Computed values

With r2SCAN+U, we obtain for Mn₃Mg₂O₈ in C2/m a phonon free energy F_ph(50 K) of 79 meV/atom, a phonon free energy F_ph(100 K) of 79 meV/atom, a phonon free energy F_ph(200 K) of 74 meV/atom, a phonon free energy F_ph(298 K) of 63 meV/atom, a phonon free energy F_ph(600 K) of -5 meV/atom and a phonon free energy F_ph(1000 K) of -148 meV/atom.

Calculations on Ag₂NdSi₂ in I4/mmm with DFT-r2SCAN yield an intraband plasma frequency Ω_p of 4.4 eV, an rms Fermi velocity √⟨v_F²⟩ of 0.82 ×10⁶ m/s, a density of states at the Fermi level for both spins of 0.21 per eV per atom, an electron-phonon coupling strength of 0.22, a transport e-ph coupling strength (λ_tr) of 0.22 and a phonon energy at 50% of the integrated transport EPC strength λ_tr of 14 meV.